Computed values

When neutral interstitial Hf (Hfᵢ) in HfNi₂Si₃ (space group C2/m, monoclinic) (48 atoms/cell) is calculated with PBEsol, the D(E) averaged from about 0.4 eV below to about 0.4 eV above E_F is 0.431 states/eV per atom.

When the neutral Ca vacancy (VCa) in Ca₂CrPO₇ (space group Cm, monoclinic) (33 atoms/cell) is calculated with HSE06, the computed maximum bandgap in the neighbourhood of the Fermi energy is 1.668 eV, the computed HOMO-LUMO gap is 0.787 eV, the net μ_spin per cell is 1 Bohr magnetons and the maximum site-projected spin moment is 0.796 Bohr magnetons.

We ran SevenNet-l3i5 (machine-learned potential) on ScNi2Ge2 (space group I4/mmm) and found that its minimum optical phonon frequency ω_min at the Γ point (imaginary modes negative) is 67.03 cm^-1.

We ran vdW-DF-C09 on a C dopant on a N site (CN) (next to 6 Sc) in Sc₂In₂GaN₅ (space group R3m, rhombohedral) (6.67% C doping) and found that its computed maximum bandgap in the neighbourhood of the Fermi energy is 0.629 eV and its computed HOMO-LUMO gap is 0.000 eV.

When PbGe₂Si₅ (space group Fmm2, orthorhombic) is calculated with r²SCAN, the CBM effective mass is 0.24 m_e.

We ran HSE06+D3 on a sheet of Mo₂SSeTe₂ (space group Cm, monoclinic) (4L) (remark: doubtful) and found that its VBM depth below vacuum is 5.45 eV.

When Hf substituting for Zr in Ti3Zr2C2N3 (space group C2/m) (16.7% Hf) is calculated with vdW-DF-C09, the D(E) averaged from about 0.4 eV below to about 0.4 eV above E_F is 0.319 states/eV per atom.

We ran r2SCAN+SOC on BaPbSr2Hf2S8 (space group Amm2) (remark: doubtful: it includes the strain energy of another functional's geometry) and found that its energy relative to the composition-weighted average of BaSrHfS₄ and PbSrHfS₄ in their Cmmm forms is -4.932 meV per atom.

We ran r²SCAN on Ba₆PN₂ (space group C2/m, monoclinic) and found that its shortest interatomic distance d_min is 2.675 Å.

When the (10-10) surface of Mg3Y2Au4 (space group P-3m1) (16.4 Å film) is calculated with r²SCAN (remark: doubtful: the cells may differ in a second way, such as a distortion that only some of them made, so their differences needn't come from the stated change), the average distance from each atom to its closest neighbor is 2.814 Å, the separation of the film's two opposite outermost atomic planes is 14.34 Å and the shortest interatomic distance d_min is 2.715 Å.

When a Co dopant on a Ni site (CoNi) (site 1 of 2) in Mg₂Ni₃O₈ (space group C2/m, monoclinic) (site fraction 1/6) is calculated with vdW-DF-C09, the net μ_spin per cell is 0.991 Bohr magnetons and the maximum site-projected spin moment is 0.641 Bohr magnetons.

When a neutral Ti antisite on the Hf site (TiHf) in HfTiGe (space group P4/nmm, tetragonal) (24 atoms/cell) is calculated with r²SCAN, the D(E) averaged from about 0.4 eV below to about 0.4 eV above E_F is 0.744 states/eV per atom.

We ran HSE06 on a (001) film of RhPtPd₄ (thickness ≈ 13 Å, indices referred to the ordered cell, Ni substituted for the outermost Pd) and found that its magnetic moment per atom is 0.69 Bohr magnetons per atom.

We ran optPBE-vdW on the neutral Ge vacancy (VGe) (site 5 of 6) in ordered GeS₀.₅Se₀.₅ (space group P3m1, trigonal) (pure-element reservoirs, 48-atom supercell) (remark: doubtful: it includes the strain energy of another functional's geometry) and found that its energy of formation is -0.16 eV.

We ran HSE06 on the (101) face of FeIr₅In₄ (space group P4/mmm, tetragonal) (film 11.9 angstroms in thickness) and found that its magnetic moment per atom is 0.50 Bohr magnetons per atom.

When the (112̄0) face of ordered In₀.₇₅Al₀.₂₅Sb (space group P3m1, trigonal) (film 6.8 angstroms in thickness) is calculated with HSE06, the average distance from each atom to its closest neighbor is 2.756 Å, the separation of the film's two opposite outermost atomic planes is 5.156 Å and the shortest interatomic distance d_min is 2.633 Å.

We ran r²SCAN on TiTa2W8 (space group C2/m) and found that its D(E) averaged from about 0.4 eV below to about 0.4 eV above E_F is 0.528 states/eV per atom.

When PtCoGe (space group P3m1, trigonal) is calculated with r²SCAN (remark: doubtful: it relaxed to a cell whose proportions differ from the given one's by over 8%; without LO-TO splitting), the highest phonon wavenumber at q = 0 (without LO–TO splitting) is 280 cm^-1.

When the (110) face of TiAuZn₂ (space group F4̄3m, cubic) (film 8.8 angstroms in thickness) is calculated with rev-vdW-DF2 (remark: doubtful: it includes the strain energy of another functional's geometry), the specific surface energy is 1.40 J m⁻².

We ran r²SCAN on a neutral Se antisite on the Te site (SeTe) in ordered CdSe₀.₅Te₀.₅ (space group P4̄m2, tetragonal) (pure-element reservoirs, 32-atom supercell) and found that its energy of formation is -0.39 eV.

When SrFeO₆I (space group P312, trigonal) is calculated with PBEsol (remark: not the ground state), the formation enthalpy is -1.37 eV/atom.

We ran HSE06 on a neutral Mn vacancy in Mn2ZnC (space group P63/mmc) (32-atom cell) and found that its D(E) averaged from about 0.4 eV below to about 0.4 eV above E_F is 0.301 states/eV per atom, its spin polarization around the Fermi energy is -19.36 %, its net μ_spin per cell is 41.38 Bohr magnetons and its maximum site-projected spin moment is 3.048 Bohr magnetons.

We ran PBEsol on RbBeF₃ (space group P2₁2₁2₁, orthorhombic) and found that its G_H is 10.99 GPa, its Hill-averaged Young's modulus is 27.96 GPa, its ν (Hill average) is 0.272, its aggregate compressional wave velocity V_P is 3.383 km s⁻¹ and its polycrystalline transverse sound velocity is 1.893 km s⁻¹.

We ran LDA on an As dopant on a Te site (AsTe) (site 3 of 5) in a sheet of In₂Ga₄Te₅Se (site fraction 1/15) (remark: doubtful) and found that its E_vac − E_F is 5.21 eV.

When the (100) face of Cd₂Hg₂ZnSe₅ (space group I4̄m2, tetragonal) (film 4.2 angstroms in thickness) is calculated with PET-MAD-S 1.6 (machine-learned potential), the specific surface energy is 0.26 J m⁻².

We ran PBEsol on a (110) film of IrIn₂ (~9 Å thick) (remark: doubtful) and found that its D(E) averaged from about 0.2 eV below to about 0.2 eV above E_F is 0.469 states/eV per atom.

When a Pb dopant on a Ga site (PbGa) in Mg₄RhGa (space group I4/mcm, tetragonal) (site fraction 1/4) is calculated with r²SCAN, the D(E) averaged from about 0.4 eV below to about 0.4 eV above E_F is 0.351 states/eV per atom.

When the (110) face of MgScCu₂ (space group Fm3̄m, cubic) (film 8.9 angstroms in thickness) is calculated with PBEsol, the D(E) averaged from about 0.2 eV below to about 0.2 eV above E_F is 0.755 states/eV per atom.

We ran BEEF-vdW on the (110) face of SiN₂ (space group Pa3̄, cubic) (film 6.3 angstroms in thickness) and found that its VBM depth below vacuum is 5.90 eV.

When the (001) face of SrIrIn₂ (space group Cmcm, orthorhombic) (film 12.1 angstroms in thickness) is calculated with LDA, the E_vac − E_F is 3.76 eV.

When a Br dopant on a Se site (Br_Se) in V₂Se (space group P4/nmm, tetragonal) (site fraction 1/8) is calculated with PET-MAD-S 1.6 (machine-learned potential) (remark: doubtful: it includes the strain energy of another functional's geometry), the energy of substitution is 0.81 eV.

When the neutral Sr vacancy (VSr) (10-fold site) in SrRuO₃ (space group C222₁, orthorhombic) (40 atoms/cell) is calculated with HSE06, the D(E) averaged from about 0.4 eV below to about 0.4 eV above E_F is 0.343 states/eV per atom.